Simulation summary

DFT (PBE) gives the (100) surface of YB4 (P4/mbm) (10.6 Å film) a density of electronic states g(E) within roughly 0.2 eV on either side of the Fermi level of 0.239 states/eV per atom.